Ba2Mn3GaGeAs3 (space group P1, #1), j: 1.1, double counting: fixed, bands: r2scan, kelvin: 600
functional: r2SCAN+DMFT at 600 K with J = 1.1 eV and a fixed double counting, paramagnetic, with an assumed rate for phonons
remark: sensitive to the assumed scattering
paramagnetic DMFT Seebeck coefficient at 600 K: 1 μV K⁻¹

V7Fe17Ga8 (space group I4mm, #107), double counting: fixed, bands: r2scan, kelvin: 600
functional: r2SCAN+DMFT at 600 K with a fixed double counting, paramagnetic, with an assumed rate for phonons
remark: sensitive to the assumed scattering
paramagnetic DMFT Seebeck coefficient at 600 K: -21 μV K⁻¹

Na4Ca4Mn8Sn3Sb5 (space group Pmm2, #25)
functional: r2SCAN+DMFT at 600 K with a fixed double counting, paramagnetic, with an assumed rate for phonons
paramagnetic DMFT Seebeck coefficient at 600 K: -33 μV K⁻¹